Formula & Space group & System & Theory & Remark & Result \\
\hline
intermetallic PdAuSn$_{4}$ & P4/mmm & substitutional Sb impurity at the Sn site, substituted fraction x = 1/16 & r2SCAN meta-GGA & - & density of states within about 0.4 eV of the Fermi energy 0.417 states/eV per atom \\
intermetallic RhPtCu$_{2}$ & P4/mmm & substitutional Ni impurity at the Pt site, substituted fraction x = 1/8 & r2SCAN meta-GGA & doubtful: the cells may be in different spin or electronic states, so their differences needn't come from the stated change & density of states within about 0.4 eV of the Fermi energy 1.140 states/eV per atom; net spin magnetic moment per cell 8.29 μB \\
intermetallic Ag$_{3}$Cu & P4/nmm & - & GGA-PBEsol & - & density of states within about 0.4 eV of the Fermi energy 0.287 states/eV per atom \\
intermetallic IrAl$_{3}$ & P6$_{3}$/mmc & substitutional Pb impurity at the Al site (3-fold site), dopant: Pb, 4.17% & GGA-PBEsol & - & density of states within about 0.4 eV of the Fermi energy 0.225 states/eV per atom \\
Rh2AgZn3 & Cmmm & neutral Ag vacancy, 24-atom cell & DFT-LDA & - & density of states within about 0.4 eV of the Fermi energy 0.286 states/eV per atom \\
intermetallic TiPt$_{6}$Ga & P4/mmm & neutral Pt monovacancy (next to 8 Pt and 4 Ti), supercell of 32 atoms & HSE06 hybrid DFT & - & density of states within about 0.4 eV of the Fermi energy 0.365 states/eV per atom \\
Co3Pt2Cu3 & Pmmm & - & r2SCAN meta-GGA & - & density of states within about 0.4 eV of the Fermi energy 0.507 states/eV per atom; spin polarization near E$_{F}$ -53.25 %; largest local magnetic moment (spin contribution) 2.128 μB \\
intermetallic Mn$_{2}$Fe$_{2}$Co & I4/mmm & - & r2SCAN meta-GGA & - & density of states within about 0.4 eV of the Fermi energy 0.719 states/eV per atom; spin polarization near E$_{F}$ 38.98 %; largest local magnetic moment (spin contribution) 2.948 μB \\